Calculated properties

crystal, space group, system, theory, remark, E_vac − E_VBM [eV]
CaTm₂Te₄, "P2/m, #10", (111) facet, r2SCAN, 4f levels left out, 5.23
TlAgS, "Pnma, #62", (100) facet, r2SCAN, -, 3.92
BiInO3, Pna21, (110) surface, r2SCAN, -, 5.60
KAlTe₂, "I4/mcm, #140", (110) facet, r2SCAN+rVV10, -, 3.41